Compound	Space group	System	observed	Theory	Remark	Result
La2NiVO6	R-3	-	-	r2SCAN	doubtful: the run may have ended in a false, metastable or unconverged electronic or spin state	calculated bandgap energy 0.0 eV
VSn3S4Te4	C2	-	-	PBEsol	-	formation energy -0.3 eV per atom
TiNiGe half-Heusler	-	-	-	HLE16	-	electron effective mass 0.78 m_e
MoCo2Ti	I4/mmm	at 2.5 GPa	-	MS0	-	density of states within about 0.2 eV of the Fermi energy 1.111 states/eV per atom; Fermi-surface average of vF 3.376 10⁵ m/s
Pb4Hf3O10	I4/mmm	-	-	HSE06	-	calculated minimum direct energy gap 3.163 eV
Bi2Sb4Se9	P-1	-	-	r2SCAN+D3(BJ)	-	calculated minimum direct energy gap 0.303 eV
ordered AlSb0.6As0.4	C2	-	-	r2SCAN+D3(BJ)	-	calculated bandgap energy 1.5 eV
Ru2CoNiAl4	P4/mmm	-	-	r2SCAN	-	density of states within about 0.2 eV of the Fermi energy 0.458 states/eV per atom
PtCu6In	P-6m2	at 2.5 GPa	-	PBEsol	-	density of states within about 0.2 eV of the Fermi energy 0.338 states/eV per atom
auricupride (AuCu3)	-	+1.2% shear strain between [001] and [110]	-	r2SCAN	-	density of states within about 0.2 eV of the Fermi energy 0.286 states/eV per atom; Fermi-surface average of vF 9.051 10⁵ m/s; energy difference ΔE with respect to the unstrained lattice 0.254 meV atom⁻¹; σ_shear 0.697 GPa
Co6PtGe4	P3m1	-3% biaxial strain in the (0001) plane	-	r2SCAN	-	density of states within about 0.4 eV of the Fermi energy 0.596 states/eV per atom; spin polarization near EF -36.36 %; largest local spin magnetic moment μ_spin 1.872 Bohr magnetons
Sn4Zn4S7Se	P3m1	-	-	r2SCAN+rVV10	-	density of states within about 0.4 eV of the Fermi energy 0.212 states/eV per atom
Ti3Mo2	R-3m	-	-	LDA	doubtful: it includes the strain energy of another functional's geometry	formation energy -0.1 eV per atom
Rb2LiPF6	Fm-3m	-	-	PBEsol	-	Hill shear modulus 20.37 GPa; VRH-averaged elastic modulus E 53.02 GPa; single-crystal elastic constant C11 58.26 GPa; single-crystal elastic constant C12 37.56 GPa; single-crystal elastic constant C44 31.97 GPa
BrI	Cmcm	started as Cmcm	BrI (Cmc21): formation enthalpy -10.5 kJ/mol (298 K)	HSE06+D3(BJ)	doubtful: it includes the strain energy of another functional's geometry	formation energy -0.4 eV per atom
LuTeSe2O	P4/nmm	-	-	LDA	-	density of states within about 0.2 eV of the Fermi energy 0.152 states/eV per atom